Simulation summary

Formula; Space group; System; Theory; Remark; Result
abstraction reaction IrH(PF₃)₄ + CH₃ → Ir(PF₃)₄ + CH₄ in the gas phase; -; -; r²SCAN-D4//ωB97X-D3(BJ); "the same calculation in ωB97M-V missed its lab check on transition metals' reaction enthalpies; strong spin-orbit coupling is left out"; ΔH of reaction at 298 K -86.0 kJ/mol
S-doped GaP (F-43m, 6.25% of P sites substituted, 1.5×10²¹ cm⁻³); -; periodic neutral impurities, r2SCAN lattice of the undoped host, spin-orbit coupling neglected; HSE06 on r²SCAN geometries; not checked against measurements; "E_F − E_C (rigid-band approximation, undoped host at the same electron concentration) 0.336 eV; g(E_F) of the undoped host in the rigid-band model at equal electron concentration 8.9e+21 per eV per cm³"
amorphous In-Ga oxide (In:Ga = 2:1); -; "Ga atom (bonded to 4 O; 3.93 Å from the defect) at an O vacancy holding two H (charge +2; as one H on metal and a hydroxyl; the missing O was bonded to 1 In and 2 Ga; nearest metals Ga at 1.8 Å, Ga at 2.0 Å, In at 2.6 Å, In at 3.3 Å and In at 3.3 Å)"; DFT (r2SCAN); "not checked against measurements; a learned potential made the glass; includes a lasting rearrangement of the glass; without the cell's charged background, about 0.2 eV higher per unit of positive charge; with the core hole its sign may differ"; "initial-state Ga 1s core-level shift (CLS) from the mean Ga binding energy in the defect-free film -0.07 eV; initial-state ΔBE(Ga 1s) vs. the same atom without the defect -0.09 eV"
lone Mn ad-atom on Nb(100); -; -; r²SCAN+rVV10; "this method missed its lab check on barriers; functionals disagree on its spin"; activation energy for adatom hopping along the easiest direction 0.860 eV
the reaction H2O* + F* → HF* + OH* on Rh(111) precovered with 11.9 F per nm²; -; 1.01 nm² cell; RPBE//rev-vdW-DF2; "the barrier may be too low, as DFT didn't follow the whole path; it binds differently on the clean surface"; change in apparent activation energy relative to the clean surface, both measured from the gas phase 1.64 eV
cubic Y2O3; Ia-3; interstitial Fe, in the lowest form on its migration path; DFT-PBEsol; not checked against measurements; "relaxation volume in charge state +3 with the Fermi level at the valence band maximum 15.3 Å^3; ΔV_rel (q = +3, E_F = E_C) 27.6 Å^3"
germanium-I; -; Te at a substitutional site, q = +1, spin S = 1/2; DFT-PBEsol; from a small supercell, whose images affect the defect strongly; "Te–Ge interatomic distance (3 closest Ge neighbours) 2.72 Å; Te–Ge distance (4th nearest Ge atom) 2.72 Å"
O vacancy near an interface of the ZrO₂/SiO₂/Si(001) stack; -; 2.3 Å into the amorphous SiO2 from interface 3, the second interface of SiO2 with ZrO2, at a site bonded to 2 Si, Fermi level at the VBM of Si, against O2 molecules; HISS; "one site in one model; includes a wider rearrangement of the stack; not converged with the cell's size; not checked against measurements"; formation energy of the +2 charge state 5.59 eV
rock-salt MgO with 4 Be for Mg in 16 formula units; -; one quasi-random cell, (001) film clamped to the lattice of NbN, space group P1, pseudocubic axes a ≤ b; DFT (LDA); "not checked against measurements; the rock-salt cell is far from its ideal form; includes local shifts around the defects"; "average polar shift of Mg in the a direction 0.051 Å; polar displacement parallel to b averaged over magnesium sites 0.035 Å; average Mg polar off-centering along c 0.058 Å"
Ni_Al at the Σ5 (310)[001] STGB in L1₂ Al₃Sc; -; one impurity atom per 1.06 nm²; DFT-PBEsol; not checked against measurements; solute segregation energy to the energetically preferred site from a substitutional site in bulk Al₃Sc (negative if bound) -1.09 eV
gas-phase reaction AlH2(CF3) → AlH + CHF3; -; -; ωB97M-V//PBE0-D3(BJ); not checked against measurements; ΔG_r at 700 K and 1 bar 8 kJ/mol
titanium monocarbide (TiC); No. 225; dissolved Sn, element-rich limits at μ_i = μ_i(pure element) or where a vacancy formation energy reaches zero, other compounds neglected; RPBE on r²SCAN geometries; the same calculation in r2SCAN missed its lab check; "Q (V_C mechanism, equilibrium, Ti-rich, from the most stable site) 3.34 eV; equilibrium E_a for C-vacancy-assisted diffusion from the ground-state site, C-rich 4.85 eV"
wolfram (W); No. 223; dissolved La; RPBE on r²SCAN geometries; the same calculation in r2SCAN missed its lab check on differences between solutes; equilibrium E_a for diffusion via vacancies, from the ground-state site 4.93 eV
bilayer of H-WSeTe (Te-W-Se from the bottom) on H-WSeTe (Se-W-Te from the bottom) in AbA BcB stacking; -; stacking sequence read from the bottom up, capital letters denote anions; optB86b-vdW; "not checked against measurements; sensitive to the choice of valence shells"; d_int (distance between the layers' facing atomic planes) 3.566 Å
the aqueous cleavage of the In-N bond of In(NH2)2(NH3)-NHIn(NH2)2(NH3) (a cluster model of InN) by water; -; 3 further explicit waters, in pure water, hydrolysis; LC-ωPBE-D3(BJ)/SMD//B3LYP-D4; "this method missed its lab check; the change with temperature is unreliable; the metal has fewer neighbors than in many solids, so may react far more easily than its film; the metal may hold too few waters; ωB97M-V's barriers on metals are below measured ones; forms with a further bridge, which can be much lower, were left out"; "log10(k_Eyring/s⁻¹) per bond at 80 °C in pure water 6.3; log10(k_Eyring/s⁻¹) per bond at 160 °C in pure water 7.5"
first intermediate in the aqueous cleavage of the Si-Si bond of SiF-Si at a corner of a ten-atom cage cut from silicon and capped with H, as on a (111) face (a cluster model of silicon) by HF2⁻ with NH4⁺; -; "3 further explicit waters, etchant at 1 mol/L, its parts already together, associative path; at this point: adduct"; B3LYP-D4/C-PCM; -; silicon–silicon separation along the bond to the leaving group 2.461 Å
OH-terminated α-cristobalite SiO₂(101) with 4.9 single Si-OH groups per nm²; -; "band of the O-H stretch of weakly hydrogen-bonded OH bonded to Si (the highest in wavenumber of 3 such; one mode per cell) at the reacting site after the step O-H* + HfCp2Cl2 → O-Hf(C5H5)2Cl* + HCl, cell covering 1.6 square nanometres"; r²SCAN+rVV10; "such values missed their lab check in r2SCAN+rVV10; the product may have lower forms; rough for a hydrogen-bonded group"; anharmonic wavenumber ν̃_anh (Morse approximation) 3608 cm^-1
Si-Si oxidation step for Si in HCl/H₂O₂/H2O solution (cluster model: Si(SiH₃)₂F-SiH₃); -; 3 more explicit waters, c(etchant) = 1 mol/L, etchant preassembled, oxidation in one step; LC-ωPBE-D3(BJ)/SMD//B3LYP-D4; this method missed its lab check; "reactant-complex free energy at 25 °C, referenced to the free reactants 14.8 kJ/mol; ΔG‡ (separated-reactant reference), 2 Si-O bonds form while Si-Si and O-O break and 2 H transfer, 25 °C 121.6 kJ/mol; Gibbs free energy of the product complex relative to the separated reactants at 25 °C -498.0 kJ/mol"
reaction Ni(CH2CHCH2)(Cp)* + H* → Ni(CH2CHCH2)* + CpH* on Ni/Si-terminated NiSi(111) precovered with 2.6 H per nm²; -; 1.16 nm² of surface per periodic cell; r²SCAN+rVV10//rev-vdW-DF2; "the same calculation in rev-vdW-DF2 missed its lab check on clean surfaces' barriers; the layer rearranges into a higher form than its reference, and a lower one may exist; the clean surface's value is doubtful; the clean surface was searched harder than the layer; DFT didn't follow the whole path; it binds differently on the clean surface"; change in apparent activation energy relative to the clean surface, both measured from the gas phase 0.41 eV
Ag at the (11-22)[1-100] symmetric tilt grain boundary in hcp Ru; -; one solute atom per 0.95 nm²; RPBE; the same calculation in r2SCAN missed its lab check; solute binding energy at the most stable site relative to a substitutional site in bulk Ru, negative if bound -0.45 eV
otherwise clean pseudomorphic Si₀.₅Ge₀.₅(001)-2×1 on Si (−2.0% in-plane strain); -; "reaction SnH2* → SnH* + H* (decomposition of an adsorbed fragment; the group's H moves to a surface Ge atom that is bonded to its site) bridging neighbouring atoms of two dimers in one row (Si and Si), cell cross-section 2.36 nm² parallel to the surface"; RPBE//r²SCAN+rVV10; "not checked against measurements; one random arrangement of the alloy"; ΔE_rxn, product at the best site found -0.37 eV
gaseous BH2(SiMe3); -; name: (trimethylsilyl)borane; binary-encounter-Bethe (BEB) theory on G0W0 levels//ωB97X-D3(BJ); not checked against measurements; "total electron impact ionisation cross-section at 12 eV 0.554 Å²; total electron impact ionisation cross-section at 15 eV 2.25 Å²; total electron impact ionisation cross-section at 20 eV 6.32 Å²; total electron impact ionisation cross-section at 30 eV 11.8 Å²; total electron impact ionisation cross-section at 50 eV 15.7 Å²; total electron impact ionisation cross-section at 70 eV 16.2 Å²"
amorphous gallium-zinc oxide (2:1 Ga:Zn); -; "Ga atom (with a share of the trapped electrons; neighbours O at 1.88, 1.92 and 2.06 Å; nearest metal Zn at 2.41 Å; 2.23 Å from the defect) at an O vacancy (charge 0; the missing O was bonded to 2 Ga and 2 Zn; nearest metals Zn at 2.1 Å, Ga at 2.2 Å, Ga at 2.2 Å, Zn at 2.3 Å and Ga at 3.5 Å)"; LAK on r²SCAN geometries; "such values missed their lab check; a learned potential made the glass"; "⁷¹Ga quadrupolar coupling constant C_Q 31.4 MHz; EFG asymmetry parameter η 0.85"
low-density a-InGaZnO₄ model with ρ = 5.24 g·cm⁻³; -; "O atom (neighbours Ga at 1.82 Å (which has 4 O), Zn at 1.99 Å (3 O), In at 2.11 Å (5 O); 3.1 Å from the defect) at an O vacancy with one H 2.5 Å away (charge 0; as H on metal; the missing O was bonded to 1 Ga and 2 Zn; the metals nearest to the vacant site are Ga at 1.7 Å, Zn at 1.8 Å, Zn at 2.2 Å, Ga at 3.5 Å and Zn at 3.6 Å)"; DFT (r2SCAN); "a learned potential made the glass; this form is never the stable one in HSE06"; "integrated s spin density within the atom's PAW sphere 0.005 electrons; spin-up minus spin-down p occupancy of the atom's PAW sphere 0.046 electrons"
zinc-blende gallium(III) arsenide; -; Ir atom occupying a Ga lattice site, charge +1, spin 1/2, about C3v symmetry, nucleus: As with 4 Ga at 2.45 to 2.46 Å, 6.22 Å from the atom with the most spin, mean of 3 alike; DD-PBE0 on HSE06 geometries; sensitive to the k-mesh; net spin within the atom's Voronoi cell 0.018 electrons
complex formation equilibrium [Mo(H₂O)₆]³⁺ + C₂H₆O₇P₂²⁻ ⇄ [Mo(C₂H₆O₇P₂)(H₂O)₄]⁺ + 2 H₂O in aqueous medium; -; ligand, in any protonation state: 1-hydroxyethane-1,1-diphosphonate; r²SCAN-D4/SMD//B3LYP-D4 with 12 explicit outer waters; "the same calculation in ωB97M-V/SMD missed its lab check; the method's mean absolute error on like measurements is 2.9 log units"; log10 of the complex formation constant at 25 °C 9.2
Mg-doped AlSb (F-43m, 5.4×10²⁰ cm⁻³, 3.12% of Al sites substituted); -; without spin-orbit coupling, r2SCAN+rVV10 cell size and shape kept as before doping, periodically spaced neutral dopants; TASK on r²SCAN geometries; not checked against measurements; "energy separation of the L valley from the lowest conduction band minimum in the undoped crystal 0.373 eV; L-valley energy relative to the conduction band edge (doped minus undoped) 0.008 eV; E_c(Γ) − E_CBM in the undoped host 0.956 eV; doping shift ΔE_Γ − ΔE_c of the CB valley at Γ relative to the band edge -0.003 eV"
densified glassy SiO₂ with a single Mo interstitial; -; 0 charge state, average over supercells; DFT (r2SCAN); the glass is a bond-switching model; "Bader charge of Mo at the migration saddle point 0.64 e; N↑ − N↓ at the saddle point of migration 4 Bohr magnetons; minimum Mo–neighbour separation at the saddle point of the migration path 2.11 Å; glass strain energy at the top of the migration barrier 2.70 eV"
La_Ti in an amorphous HfO₂/amorphous SiO₂ stack between TiN(001) electrodes with 1.7 excess O per nm²; -; 0.6 Å from the electrode's outer plane at interface 1 (with the amorphous HfO₂), at a site bonded to 5 N + 1 O, 8.6×10¹³ per cm²; hybrid DFT (HSE06); "one site in one model; only its sign was checked against measurements"; electron barrier shift (positive for an increase in effective work function) -0.09 eV
Mg-doped InSb (F-43m, 2.3×10²⁰ cm⁻³, 1.56% of In sites substituted); -; without spin-orbit coupling, r2SCAN+rVV10 cell size and shape kept as before doping, periodically spaced neutral dopants; TASK on r²SCAN geometries; not checked against measurements; ε_v − ε_F for the undoped host with a jellium background at matched hole concentration 0.134 eV
amorphous gallium-zinc oxide (1:1 Ga:Zn); -; "O atom (bonded to 1 Ga and 3 Zn; to 1 Ga and 2 Zn without the defect; 2.97 Å from the defect) at interstitial H (charge -1; as H on metal; nearest metals Zn at 1.6 Å, Zn at 1.8 Å, Ga at 3.1 Å, Ga at 3.2 Å and Zn at 3.3 Å)"; DFT (r2SCAN); "not checked against measurements; a learned potential made the glass; usually not the lowest form at this charge; without the cell's charged background, about 0.2 eV higher per unit of positive charge; with the core hole its sign may differ"; "initial-state O 1s core-level shift (CLS) from the mean O binding energy in the defect-free film -0.23 eV; initial-state ΔBE(O 1s) vs. the same atom without the defect 0.34 eV"
solid V(C9H18N)4 (C9H18N has SMILES CC(C)(C)C(=[N-])C(C)(C)C); -; molecular crystal, space group Pnna, 4 formula units per primitive cell; rev-vdW-DF2; -; "average V–N bond length 1.821 Å; nearest H–H distance between neighbouring molecules 2.07 Å; shortest intermolecular carbon–hydrogen contact distance 2.88 Å; nearest C–C distance between neighbouring molecules 3.74 Å"